Relaxed structures from a DFT study of Ge on Ga's site at the threading edge (a-type) dislocation in GaN (P63mc)

They can include metastable forms and reference structures, such as a clean host or a free molecule. Learned potentials proposed many of the starting structures, and made any amorphous part.

The defect in the dipole's cell (Ga339GeN340, net moment 1 μB), relaxed in r2SCAN:
680
Lattice="27.1075 0 -0.0001 1.6682 27.6389 -0.0003 0 0 10.3674" pbc="T T T"
Ga 19.481 0.178 0.001
Ga 22.836 0.22 0
Ga 16.122 0.274 0.001
Ga 26.24 0.382 0
Ga 12.716 0.482 0.001
Ga 2.541 0.556 0
Ga 5.942 0.696 0
Ga 9.313 0.669 0.001
Ga 17.842 2.93 -0.001
Ga 7.634 3.457 0
Ga 18.027 8.418 -0.001
Ga 14.935 8.545 -0.001
Ga 19.621 11.164 0
Ga 22.696 11.164 -0.001
Ga 16.577 11.288 -0.001
Ga 19.674 16.696 0.004
Ga 22.641 16.685 0.002
Ga 16.738 17.012 -0.001
Ga 13.748 17.231 -0.001
Ga 10.702 17.375 -0.001
Ge 21.161 19.432 0.014
Ga 15.427 19.96 -0.001
Ga 12.335 20.101 0
Ga 6.032 20.167 -0.001
Ga 9.193 20.173 -0.001
Ga 21.102 22.214 0.033
Ga 17.511 22.575 0.001
Ga 19.436 25.104 0.006
Ga 22.843 25.074 0.005
Ga 16 25.349 0.002
Ga 26.289 25.288 0.002
Ga 2.581 25.461 0
Ga 12.617 25.535 0
Ga 5.947 25.591 -0.001
Ga 9.279 25.62 0
N 21.162 19.347 1.808
N 18.025 8.424 1.948
N 21.158 8.38 1.947
N 24.295 8.43 1.947
N 14.93 8.559 1.947
N 27.401 8.572 1.945
N 3.316 8.797 1.935
N 11.913 8.774 1.939
N 6.134 9.194 1.886
N 9.095 9.172 1.89
N 19.625 11.174 1.939
N 22.692 11.174 1.939
N 16.585 11.303 1.94
N 25.738 11.304 1.939
N 1.624 11.535 1.938
N 13.597 11.526 1.94
N 4.56 11.828 1.922
N 10.666 11.814 1.924
N 7.617 11.94 1.918
N 21.157 13.919 1.928
N 18.14 14.028 1.932
N 24.179 14.019 1.93
N 15.174 14.285 1.94
N 27.149 14.28 1.938
N 3.02 14.523 1.934
N 12.2 14.519 1.935
N 6.071 14.658 1.932
N 9.157 14.656 1.932
N 19.666 16.698 1.917
N 22.65 16.683 1.914
N 16.749 17.038 1.94
N 25.569 17.021 1.937
N 1.458 17.243 1.938
N 13.756 17.252 1.94
N 4.514 17.383 1.939
N 7.613 17.432 1.94
N 10.708 17.388 1.94
N 18.416 19.78 1.932
N 23.899 19.758 1.928
N 26.896 19.948 1.936
N 15.416 19.973 1.939
N 2.885 20.086 1.943
N 12.33 20.106 1.945
N 6.033 20.165 1.946
N 9.191 20.173 1.946
N 16.125 0.249 1.969
N 19.482 0.159 1.969
N 22.835 0.195 1.967
N 26.237 0.346 1.964
N 12.72 0.45 1.968
N 2.539 0.521 1.965
N 9.314 0.646 1.971
N 5.942 0.673 1.97
N 17.842 2.911 1.963
N 21.152 2.883 1.962
N 24.481 2.944 1.961
N 14.501 3.029 1.965
N 0.75 3.085 1.962
N 11.097 3.233 1.969
N 4.169 3.274 1.968
N 7.635 3.446 1.982
N 19.528 5.622 1.957
N 22.785 5.629 1.956
N 16.266 5.693 1.959
N 26.066 5.715 1.957
N 12.965 5.845 1.964
N 2.285 5.877 1.961
N 9.56 6.119 1.975
N 5.703 6.15 1.973
N 21.127 22.276 2.007
N 17.538 22.543 1.97
N 24.752 22.508 1.967
N 14.174 22.748 1.959
N 28.132 22.7 1.956
N 4.335 22.834 1.955
N 7.614 22.893 1.956
N 10.884 22.865 1.957
N 19.438 25.092 1.977
N 22.844 25.065 1.976
N 16.005 25.315 1.968
N 26.286 25.25 1.965
N 2.579 25.428 1.961
N 12.619 25.51 1.965
N 5.945 25.566 1.962
N 9.279 25.599 1.964
Ga 19.693 18.505 2.544
Ga 22.622 18.486 2.542
Ga 19.491 2.011 2.592
Ga 22.825 2.043 2.591
Ga 16.15 2.1 2.592
Ga 26.198 2.182 2.593
Ga 12.761 2.295 2.595
Ga 2.495 2.36 2.595
Ga 5.926 2.532 2.598
Ga 9.335 2.506 2.598
Ga 21.157 4.726 2.591
Ga 17.88 4.755 2.591
Ga 24.443 4.784 2.591
Ga 0.66 4.919 2.591
Ga 14.581 4.871 2.592
Ga 4.055 5.111 2.595
Ga 11.205 5.074 2.597
Ga 7.645 5.312 2.635
Ga 16.431 7.532 2.593
Ga 19.577 7.461 2.592
Ga 22.741 7.468 2.592
Ga 25.897 7.551 2.592
Ga 1.899 7.699 2.592
Ga 13.332 7.672 2.594
Ga 4.91 7.911 2.592
Ga 10.319 7.886 2.594
Ga 21.158 10.212 2.592
Ga 18.068 10.259 2.593
Ga 24.252 10.264 2.592
Ga 15.02 10.4 2.592
Ga 27.308 10.41 2.591
Ga 3.195 10.637 2.587
Ga 12.03 10.618 2.588
Ga 6.113 10.982 2.586
Ga 9.113 10.966 2.587
Ga 19.621 12.995 2.589
Ga 22.694 12.994 2.588
Ga 16.587 13.135 2.589
Ga 25.735 13.133 2.588
Ga 1.607 13.378 2.587
Ga 13.612 13.372 2.588
Ga 4.579 13.639 2.588
Ga 10.644 13.628 2.589
Ga 7.614 13.739 2.588
Ga 21.155 15.72 2.586
Ga 18.119 15.843 2.586
Ga 24.198 15.831 2.585
Ga 15.182 16.131 2.588
Ga 27.139 16.124 2.587
Ga 3.024 16.35 2.589
Ga 12.195 16.349 2.59
Ga 6.075 16.476 2.589
Ga 9.15 16.476 2.59
Ga 16.845 18.885 2.591
Ga 25.468 18.864 2.588
Ga 1.378 19.077 2.588
Ga 13.833 19.089 2.59
Ga 4.478 19.212 2.588
Ga 10.743 19.218 2.59
Ga 7.613 19.26 2.589
Ga 19.18 21.506 2.584
Ga 23.109 21.476 2.58
Ga 15.784 21.782 2.582
Ga 26.513 21.751 2.58
Ga 2.718 21.91 2.585
Ga 12.494 21.933 2.587
Ga 5.988 21.996 2.587
Ga 9.239 22.004 2.588
Ga 21.137 24.152 2.584
Ga 24.615 24.335 2.589
Ga 17.666 24.375 2.59
Ga 28.031 24.526 2.588
Ga 14.266 24.582 2.589
Ga 4.291 24.668 2.589
Ga 7.617 24.731 2.59
Ga 10.928 24.702 2.59
Ga 22.829 26.93 2.591
Ga 19.459 26.957 2.591
Ga 26.237 27.087 2.592
Ga 16.051 27.158 2.593
Ga 2.538 27.262 2.592
Ga 5.934 27.409 2.592
Ga 9.29 27.447 2.593
Ga 12.649 27.356 2.593
Ga 7.607 8.455 2.717
N 21.158 4.742 4.549
N 24.442 4.804 4.548
N 0.654 4.942 4.55
N 16.439 7.528 4.539
N 19.579 7.462 4.54
N 22.739 7.471 4.539
N 25.889 7.551 4.537
N 1.879 7.689 4.531
N 13.351 7.66 4.534
N 4.873 7.884 4.521
N 10.353 7.859 4.524
N 7.605 8.159 4.509
N 18.063 10.248 4.534
N 21.158 10.205 4.534
N 24.257 10.254 4.533
N 15.013 10.381 4.533
N 27.314 10.394 4.531
N 3.203 10.618 4.527
N 12.02 10.597 4.529
N 6.127 10.94 4.503
N 9.098 10.922 4.506
N 19.614 12.982 4.526
N 22.7 12.981 4.526
N 16.572 13.115 4.529
N 25.75 13.115 4.527
N 13.596 13.348 4.531
N 1.623 13.356 4.529
N 4.594 13.616 4.521
N 10.628 13.604 4.523
N 7.613 13.718 4.518
N 21.154 15.702 4.515
N 18.105 15.823 4.519
N 24.211 15.812 4.517
N 15.172 16.106 4.531
N 27.149 16.101 4.529
N 3.034 16.332 4.53
N 12.184 16.329 4.531
N 6.079 16.463 4.529
N 9.146 16.461 4.529
N 19.677 18.471 4.461
N 22.636 18.451 4.458
N 25.459 18.84 4.527
N 16.854 18.86 4.531
N 1.374 19.063 4.535
N 13.837 19.073 4.537
N 4.478 19.206 4.537
N 10.744 19.21 4.538
N 7.613 19.255 4.537
N 2.713 21.921 4.548
N 12.499 21.94 4.549
N 5.988 22.006 4.547
N 9.242 22.012 4.547
N 19.491 2.035 4.557
N 16.148 2.126 4.557
N 22.828 2.07 4.555
N 26.199 2.215 4.554
N 12.758 2.325 4.56
N 2.496 2.394 4.558
N 9.332 2.53 4.569
N 5.928 2.556 4.568
N 17.883 4.77 4.55
N 14.585 4.889 4.552
N 4.05 5.137 4.559
N 11.209 5.098 4.561
N 7.64 5.324 4.594
N 19.193 21.521 4.568
N 23.091 21.493 4.563
N 15.794 21.788 4.553
N 26.503 21.76 4.55
N 21.137 24.183 4.571
N 17.668 24.407 4.56
N 24.612 24.37 4.558
N 14.266 24.606 4.556
N 28.029 24.556 4.553
N 4.292 24.692 4.552
N 7.619 24.75 4.552
N 10.929 24.722 4.553
N 19.456 26.985 4.563
N 22.831 26.959 4.562
N 26.239 27.122 4.556
N 16.047 27.19 4.56
N 2.54 27.297 4.555
N 5.937 27.437 4.558
N 12.645 27.383 4.56
N 9.289 27.47 4.559
Ga 19.481 0.185 5.185
Ga 22.838 0.225 5.185
Ga 16.121 0.278 5.185
Ga 26.239 0.381 5.184
Ga 12.717 0.481 5.185
Ga 2.54 0.555 5.184
Ga 5.942 0.695 5.184
Ga 9.313 0.668 5.184
Ga 17.841 2.932 5.183
Ga 21.154 2.904 5.182
Ga 24.483 2.97 5.181
Ga 0.75 3.116 5.181
Ga 14.5 3.054 5.182
Ga 4.169 3.308 5.181
Ga 11.095 3.264 5.182
Ga 7.634 3.457 5.183
Ga 19.53 5.63 5.181
Ga 22.785 5.64 5.18
Ga 16.271 5.701 5.179
Ga 26.062 5.727 5.177
Ga 2.279 5.889 5.172
Ga 12.971 5.854 5.174
Ga 9.558 6.143 5.171
Ga 5.705 6.179 5.17
Ga 18.026 8.417 5.183
Ga 21.158 8.376 5.182
Ga 24.294 8.424 5.181
Ga 14.934 8.544 5.183
Ga 27.397 8.559 5.181
Ga 3.308 8.776 5.179
Ga 11.921 8.751 5.181
Ga 6.163 9.138 5.157
Ga 9.061 9.114 5.16
Ga 19.621 11.161 5.183
Ga 22.696 11.161 5.183
Ga 16.575 11.285 5.183
Ga 25.748 11.287 5.182
Ga 1.635 11.513 5.178
Ga 13.586 11.502 5.179
Ga 4.579 11.8 5.174
Ga 10.646 11.784 5.175
Ga 7.616 11.915 5.173
Ga 21.157 13.901 5.183
Ga 18.127 14.008 5.184
Ga 24.191 14 5.183
Ga 15.157 14.26 5.179
Ga 27.165 14.258 5.178
Ga 3.037 14.501 5.18
Ga 12.182 14.496 5.181
Ga 6.078 14.643 5.179
Ga 9.149 14.64 5.18
Ga 19.656 16.678 5.177
Ga 22.659 16.665 5.176
Ga 16.738 17.015 5.18
Ga 25.579 17 5.178
Ga 1.465 17.225 5.182
Ga 13.748 17.233 5.183
Ga 4.52 17.372 5.182
Ga 7.613 17.424 5.182
Ga 10.702 17.376 5.183
Ga 23.864 19.73 5.174
Ga 18.449 19.75 5.178
Ga 26.878 19.939 5.183
Ga 15.434 19.962 5.185
Ga 2.878 20.085 5.182
Ga 12.337 20.101 5.184
Ga 6.031 20.167 5.183
Ga 9.193 20.173 5.183
Ga 21.125 22.325 5.238
Ga 24.737 22.532 5.18
Ga 17.549 22.566 5.184
Ga 28.123 22.722 5.18
Ga 14.182 22.765 5.182
Ga 4.332 22.852 5.181
Ga 7.614 22.908 5.182
Ga 10.888 22.879 5.182
Ga 19.435 25.124 5.192
Ga 22.846 25.098 5.191
Ga 16.004 25.344 5.186
Ga 26.284 25.283 5.186
Ga 2.579 25.46 5.184
Ga 12.619 25.533 5.184
Ga 5.946 25.59 5.183
Ga 9.28 25.619 5.183
Ga 21.162 19.179 5.297
N 26.237 0.346 7.147
N 2.539 0.521 7.148
N 17.841 2.912 7.147
N 21.152 2.884 7.146
N 24.481 2.945 7.145
N 14.501 3.029 7.149
N 0.75 3.085 7.146
N 19.528 5.622 7.141
N 22.785 5.63 7.14
N 16.266 5.694 7.143
N 26.066 5.715 7.141
N 12.964 5.845 7.147
N 2.285 5.877 7.145
N 18.026 8.426 7.132
N 21.158 8.381 7.131
N 24.295 8.431 7.131
N 14.931 8.56 7.131
N 27.401 8.573 7.129
N 3.316 8.797 7.119
N 11.913 8.774 7.123
N 6.134 9.194 7.07
N 9.095 9.172 7.074
N 19.626 11.177 7.123
N 22.692 11.177 7.123
N 16.586 11.306 7.125
N 25.737 11.306 7.123
N 1.624 11.535 7.121
N 13.597 11.526 7.123
N 4.56 11.828 7.105
N 10.666 11.814 7.107
N 7.617 11.94 7.101
N 21.158 13.926 7.112
N 18.143 14.035 7.118
N 24.176 14.026 7.116
N 15.174 14.285 7.123
N 27.149 14.28 7.121
N 3.02 14.522 7.118
N 12.2 14.519 7.119
N 6.071 14.658 7.116
N 9.157 14.656 7.116
N 19.67 16.724 7.101
N 22.646 16.709 7.099
N 16.747 17.036 7.12
N 25.571 17.018 7.117
N 1.458 17.242 7.122
N 13.756 17.252 7.124
N 4.515 17.383 7.123
N 7.613 17.432 7.124
N 10.708 17.388 7.124
N 21.163 19.463 7.087
N 23.907 19.749 7.104
N 18.41 19.774 7.11
N 26.9 19.949 7.121
N 15.413 19.974 7.125
N 2.887 20.087 7.127
N 12.329 20.106 7.129
N 6.033 20.165 7.129
N 9.191 20.173 7.13
N 17.536 22.545 7.143
N 24.755 22.509 7.138
N 14.174 22.749 7.141
N 28.133 22.701 7.138
N 4.335 22.835 7.138
N 7.614 22.894 7.139
N 10.884 22.865 7.14
N 26.287 25.25 7.148
N 2.58 25.429 7.144
N 12.619 25.51 7.148
N 5.945 25.566 7.146
N 9.279 25.599 7.147
N 19.482 0.16 7.152
N 22.835 0.196 7.151
N 16.125 0.25 7.153
N 12.72 0.45 7.151
N 9.314 0.646 7.155
N 5.942 0.673 7.154
N 11.097 3.233 7.153
N 4.169 3.274 7.151
N 7.635 3.446 7.166
N 9.56 6.119 7.158
N 5.703 6.15 7.156
N 21.128 22.299 7.192
N 19.437 25.097 7.164
N 22.846 25.07 7.163
N 16.004 25.315 7.151
Ga 22.611 18.512 7.749
Ga 19.491 2.012 7.776
Ga 22.825 2.044 7.776
Ga 16.15 2.101 7.777
Ga 26.198 2.183 7.776
Ga 12.761 2.295 7.779
Ga 2.495 2.36 7.778
Ga 5.926 2.532 7.782
Ga 9.335 2.506 7.782
Ga 21.157 4.726 7.775
Ga 17.88 4.755 7.775
Ga 24.444 4.785 7.775
Ga 0.66 4.92 7.775
Ga 14.581 4.871 7.775
Ga 4.055 5.111 7.779
Ga 11.205 5.074 7.78
Ga 7.644 5.312 7.819
Ga 16.432 7.533 7.777
Ga 19.577 7.462 7.776
Ga 22.741 7.469 7.776
Ga 25.896 7.552 7.776
Ga 1.899 7.699 7.776
Ga 13.332 7.673 7.778
Ga 4.91 7.911 7.775
Ga 10.319 7.886 7.778
Ga 21.158 10.213 7.776
Ga 18.069 10.26 7.777
Ga 24.252 10.265 7.776
Ga 15.021 10.401 7.776
Ga 27.307 10.412 7.775
Ga 3.195 10.637 7.77
Ga 12.03 10.618 7.772
Ga 6.113 10.982 7.769
Ga 9.113 10.966 7.771
Ga 19.623 12.999 7.774
Ga 22.692 12.998 7.773
Ga 16.589 13.139 7.774
Ga 25.733 13.137 7.772
Ga 1.607 13.377 7.77
Ga 13.613 13.372 7.771
Ga 4.579 13.639 7.772
Ga 10.644 13.628 7.773
Ga 7.614 13.739 7.772
Ga 21.155 15.73 7.765
Ga 24.192 15.842 7.768
Ga 18.125 15.854 7.77
Ga 15.183 16.13 7.771
Ga 27.139 16.122 7.77
Ga 3.024 16.349 7.772
Ga 12.195 16.348 7.774
Ga 6.075 16.476 7.773
Ga 9.15 16.475 7.774
Ga 19.705 18.531 7.751
Ga 16.842 18.882 7.768
Ga 25.473 18.859 7.765
Ga 1.38 19.076 7.771
Ga 13.831 19.089 7.773
Ga 4.479 19.212 7.772
Ga 10.742 19.218 7.773
Ga 7.613 19.26 7.773
Ga 19.166 21.503 7.763
Ga 23.131 21.468 7.766
Ga 15.782 21.783 7.764
Ga 26.517 21.751 7.762
Ga 2.719 21.911 7.767
Ga 12.493 21.933 7.769
Ga 5.989 21.996 7.77
Ga 9.239 22.004 7.771
Ga 21.137 24.159 7.787
Ga 24.616 24.335 7.773
Ga 17.665 24.375 7.774
Ga 28.031 24.527 7.772
Ga 14.266 24.582 7.773
Ga 4.292 24.668 7.772
Ga 7.617 24.731 7.773
Ga 10.928 24.703 7.773
Ga 22.829 26.932 7.778
Ga 19.458 26.959 7.778
Ga 26.237 27.087 7.775
Ga 16.05 27.159 7.776
Ga 2.538 27.262 7.776
Ga 5.934 27.41 7.775
Ga 9.29 27.447 7.776
Ga 12.649 27.356 7.776
Ga 7.607 8.455 7.9
N 19.491 2.03 9.741
N 16.149 2.123 9.742
N 22.826 2.067 9.739
N 26.199 2.216 9.737
N 12.758 2.326 9.744
N 2.496 2.394 9.742
N 21.158 4.741 9.733
N 17.883 4.769 9.734
N 24.441 4.803 9.732
N 0.654 4.943 9.733
N 14.586 4.888 9.736
N 4.049 5.138 9.743
N 11.209 5.099 9.745
N 16.44 7.529 9.722
N 19.579 7.463 9.724
N 22.739 7.471 9.723
N 25.888 7.551 9.72
N 1.879 7.69 9.715
N 13.351 7.66 9.718
N 4.873 7.885 9.704
N 10.353 7.859 9.708
N 7.605 8.159 9.693
N 18.064 10.249 9.718
N 21.158 10.207 9.717
N 24.256 10.255 9.717
N 15.015 10.383 9.717
N 27.312 10.396 9.715
N 3.203 10.617 9.71
N 12.021 10.596 9.713
N 6.127 10.94 9.687
N 9.098 10.922 9.69
N 19.616 12.986 9.71
N 22.698 12.985 9.71
N 16.576 13.121 9.712
N 25.745 13.121 9.711
N 13.597 13.347 9.715
N 1.622 13.355 9.713
N 4.594 13.616 9.705
N 10.628 13.603 9.707
N 7.614 13.718 9.701
N 21.154 15.711 9.693
N 18.119 15.84 9.702
N 24.196 15.83 9.7
N 15.174 16.105 9.715
N 27.147 16.099 9.713
N 3.034 16.331 9.713
N 12.184 16.328 9.715
N 6.079 16.462 9.712
N 9.146 16.461 9.713
N 19.713 18.505 9.688
N 22.597 18.49 9.685
N 25.464 18.83 9.707
N 16.85 18.852 9.711
N 1.378 19.06 9.718
N 13.834 19.071 9.721
N 4.48 19.205 9.721
N 10.743 19.209 9.722
N 7.614 19.255 9.721
N 19.078 21.536 9.735
N 23.221 21.501 9.729
N 15.768 21.789 9.736
N 26.532 21.761 9.733
N 2.721 21.921 9.731
N 12.492 21.94 9.732
N 5.99 22.005 9.73
N 9.24 22.012 9.731
N 17.655 24.413 9.744
N 24.625 24.376 9.742
N 14.262 24.608 9.74
N 28.034 24.558 9.737
N 4.294 24.693 9.736
N 10.927 24.722 9.737
N 7.619 24.75 9.736
N 22.827 26.945 9.749
N 19.458 26.974 9.749
N 26.241 27.125 9.74
N 16.044 27.193 9.743
N 2.542 27.298 9.739
N 5.937 27.438 9.742
N 12.644 27.384 9.744
N 9.289 27.471 9.743
N 9.332 2.531 9.752
N 5.928 2.557 9.752
N 7.64 5.324 9.777
N 21.134 24.131 9.769
Ga 6.163 9.138 10.341
Ga 9.061 9.114 10.344
Ga 21.153 2.902 10.366
Ga 24.482 2.968 10.365
Ga 0.75 3.116 10.365
Ga 14.5 3.053 10.366
Ga 4.169 3.308 10.365
Ga 11.095 3.265 10.366
Ga 19.53 5.63 10.364
Ga 22.784 5.64 10.363
Ga 16.271 5.701 10.363
Ga 26.061 5.727 10.361
Ga 2.278 5.89 10.356
Ga 12.971 5.854 10.358
Ga 9.558 6.143 10.354
Ga 5.705 6.18 10.353
Ga 21.158 8.377 10.366
Ga 24.294 8.425 10.365
Ga 27.396 8.56 10.365
Ga 3.308 8.776 10.363
Ga 11.921 8.75 10.365
Ga 25.746 11.29 10.365
Ga 1.634 11.512 10.362
Ga 13.586 11.502 10.364
Ga 4.579 11.8 10.358
Ga 10.646 11.784 10.359
Ga 7.616 11.915 10.357
Ga 21.157 13.908 10.365
Ga 18.131 14.018 10.365
Ga 24.187 14.011 10.364
Ga 15.157 14.26 10.364
Ga 27.165 14.257 10.363
Ga 3.037 14.5 10.363
Ga 12.183 14.496 10.364
Ga 6.078 14.642 10.363
Ga 9.149 14.64 10.363
Ga 25.579 16.996 10.365
Ga 1.465 17.223 10.365
Ga 4.52 17.372 10.366
Ga 7.613 17.423 10.366
Ga 23.901 19.746 10.361
Ga 18.415 19.768 10.364
Ga 26.885 19.937 10.364
Ga 2.881 20.085 10.366
Ga 24.778 22.54 10.365
Ga 28.136 22.723 10.365
Ga 14.17 22.766 10.366
Ga 4.336 22.853 10.365
Ga 7.614 22.908 10.366
Ga 10.884 22.879 10.366
